Calculated properties

| formula | symmetry | system | method | remark | result | measured |
|---|---|---|---|---|---|---|
| Pb3Zn2Se5 | R3m | - | r²SCAN+rVV10 | - | lowest optical phonon at the zone centre (negative if imaginary) 20.60 cm⁻¹ | - |
| W3Ag | Cmmm | - | PBEsol | - | lowest optical phonon at the zone centre (negative if imaginary) 14.28 cm⁻¹ | - |
| SrPd2SiP | I4mm | - | PET-OMAD-S (machine-learned potential) | - | volume 18 Å³ per atom | - |
| ZnIn2SnN4 | I-4 | - | HSE06 | - | calculated band gap 0.8 eV | - |
| ScGaAl2N4 | P2/m | - | r²SCAN | - | density 4.986 g/cm³; mean distance to the nearest neighbour 2.065 Å; lattice constant a 5.124 Å; lattice constant b 2.989 Å; lattice constant c 5.173 Å; β of the conventional cell 109.2 ° | - |
| Heusler MnRh2Sn | Fm-3m | - | r²SCAN | - | density of states within about 0.2 eV of the Fermi level 0.296 states/eV per atom; mean Fermi velocity 6.257 10⁵ m/s; spin polarisation near the Fermi level 59.45 %; largest spin moment on one atom 4.093 μB | - |
| PtTe2 | P-3m1 | +1.5% shear strain between [1-100] and [11-20] | r²SCAN | without LO-TO splitting | highest zone-center phonon frequency 170 cm⁻¹ | - |
| SrCu2O2 | I4_1/amd | -1% [001] uniaxial strain | PET-OMAD-S (machine-learned potential) | - | volume 14 Å³ per atom | - |
| Ga6P3AsSb2 | P3m1 | - | PET-OMAD-S (machine-learned potential) | - | formation energy -0.2 eV per atom | - |
| silver aluminium selenide | P3m1 | (0001) plane strained biaxially by -1.5% | B3PW91 | - | calculated band gap 2.0 eV | unstrained AgAlSe2 (chalcopyrite, I-42d): band gap 2.55 eV |
| CoRh2Pt | I-4m2 | - | MS0 | - | calculated band gap 0.0 eV | - |
| SbTe5 | P2/m | - | r²SCAN | - | volume 33 Å³ per atom | - |
| Ir2Cu | I4/mmm | - | r²SCAN | - | resistivity at 300 K 12 μΩ cm | - |
| Cs2Cu2TeSe | Pm | - | HSE06 | - | calculated band gap 2.6 eV | - |
| ordered Mg0.5Zn0.5Rh | Fm-3m | fixed MgRh2Si cell | r²SCAN | - | resistivity at 300 K 5 μΩ cm | - |
| Sr2RuH6 | Fm-3m | +3% biaxial strain in the (001) plane | r²SCAN | without LO-TO splitting | highest zone-center phonon frequency 1770 cm⁻¹ | - |